DFT results

According to DFT-r2SCAN, V2W10N13 [I4/mmm, #139] has a mass density of 12.84 g/cm^3, an energy above the lowest-energy combination of other phases of 43 meV atom⁻¹, a cohesion energy of 6.65 eV/atom and a density of states at the Fermi energy of 0.28 per eV per atom.

At the DFT-r2SCAN level, Ba2AcZr3AsO8 [P4/nmm] shows a mass density of 6.51 g/cm^3, an energy above the lowest-energy combination of other phases of 68 meV atom⁻¹ and a cohesion energy of 6.65 eV/atom.

According to r²SCAN+rVV10, K2PbSnBr2Cl4 [P21/c, #14] has a mass density of 3.73 g/cm^3, an energy above the lowest-energy combination of other phases of 31 meV atom⁻¹ and a cohesion energy of 3.26 eV/atom.

At the DFT-r2SCAN level, Zn3BeAl8O16 [P-4m2] shows a mass density of 4.41 g/cm^3, an energy above the lowest-energy combination of other phases of 24 meV atom⁻¹ and a cohesion energy of 5.90 eV/atom.

At the DFT-r2SCAN level, K3Li4Ba4Zn4GaF24 [R3m, #160] shows a mass density of 4.71 g/cm^3, an energy above the lowest-energy combination of other phases of 36 meV atom⁻¹ and a cohesion energy of 4.40 eV/atom.

According to DFT-r2SCAN, Ru3GaGeAs [Amm2] has a mass density of 10.54 g/cm^3, an energy above the lowest-energy combination of other phases of 88 meV atom⁻¹, a cohesion energy of 4.97 eV/atom and a density of states at the Fermi energy of 0.23 per eV per atom.

At the DFT-r2SCAN level, NbAg [P4/nmm, #129] shows a mass density of 9.29 g/cm^3, an energy above the lowest-energy combination of other phases of 258 meV atom⁻¹, a cohesion energy of 4.38 eV/atom and a density of states at the Fermi energy of 0.76 per eV per atom.

At the DFT-r2SCAN level, Cd2Nb2O7 [I-42d, #122] shows a mass density of 6.18 g/cm^3, an energy above the lowest-energy combination of other phases of 12 meV atom⁻¹ and a cohesion energy of 5.52 eV/atom. In experiments on Cd2Nb2O7 (cubic, Fd-3m), the density is 6.28 g/cm³ (298 K).